Calculated properties

bixbyite In2O3, interstitial Mo diffusion, +3 charge state, unpaired electrons: 3 by RPA+ on r2SCAN's orbitals (remark: At the lowest form or the saddle a carrier is only weakly bound, and spreads over much of the supercell; r2SCAN's gap at that k-point is only 0.20 eV in one structure, and the RPA is unsure at small gaps; r2SCAN's own value at that k-point differs by 0.59 eV from that with the cell's usual sampling, so the defect's levels disperse or its state differs; this method missed its lab check) → migration barrier (in all three dimensions) 2.45 eV